First-principles data

DFT (PBEsol) gives a neutral Mn-site vacancy (site 2 of 2) in orthorhombic Cs₂Mn₃Te₄ [Ibam] (relative to the pure elements, supercell of 36 atoms) (remark: not the ground state; doubtful: it relaxed to a cell whose proportions differ from the given one's by over 8%) a ΔEf of 0.04 eV. r2SCAN meta-GGA gives the (112̄0) rhombohedral MgCu₂Se₂ surface [R3̄m] (thickness t = 11.7 Å) a γ_surf of 0.50 J/m². LDA (VWN) predicts that substitutional Bi on the Au site in L12 AuCu₃ [Pm3̄m] (1/8 substitution) has a density of states within about 0.4 eV of the Fermi energy of 0.289 states/eV per atom. r2SCAN meta-GGA gives a neutral Cl-site vacancy in monoclinic SrInClBr₂ [P2₁/m] (cell size N_atoms = 30) a total spin magnetic moment of the cell of 1 μ_B. HISS gives a (110)-oriented film of Mn₄FePtNi₄ (approximately 9 Å thick, indexed in the unit cell of the ordered structure) a magnetic moment of 2.39 μB/atom. DFT-LDA predicts that the (001) surface of Ca2MgO3 [Immm] (4.9 Å film) (remark: doubtful: it includes the strain energy of another functional's geometry) has a γ_surf of 1.81 J/m². r2SCAN meta-GGA predicts that the (110) C1b MnRhSb surface (thickness t = 8.5 Å) has a γ_surf of 1.22 J/m². r²SCANh predicts that substitutional Re on the Si site in tetragonal hafnium silicate [I4₁/amd] (doped with 12.5% rhenium) (remark: doubtful: the run may have ended in a false, metastable or unconverged electronic or spin state) has a calculated largest eigenvalue gap in the neighborhood of the Fermi level of 2.641 eV, a calculated HOMO-LUMO gap of 1.249 eV, a total spin magnetic moment of the cell of 1 μ_B and a maximum local spin moment of 0.467 μ_B. In the lab, undoped HfSiO4 (amorphous) shows a band gap of 6.0 eV.